DFT results

formula & space group & case & functional & result & expt. \\
\hline
ZrTi₃Te₈ & - & neutral Ti vacancy defect in a sheet, 36-atom simulation cell & HISS & calculated HOMO-LUMO energy gap ΔE_HL 0.000 eV & - \\
HfTaS2Se2 & P2/m & sheet, 1 layer & r²SCAN+D3(BJ) & enthalpy of formation -1.3 eV atom⁻¹ & - \\
LiNbO3-type zinc metastannate & R3c & - & GW (G0W0 from HSE06) & calculated max. energy gap near E_F 3.676 eV; calculated HOMO-LUMO energy gap ΔE_HL 3.676 eV & band gap 3.4 eV \\
platinum(1 1 0) slab & I4/mmm & film thickness 11.9 Å & MEAM (force field) & surface energy σ 1.1 J/m^2 & Pt (phase not stated): mean surface energy 2.28 J/m² (at melting point) \\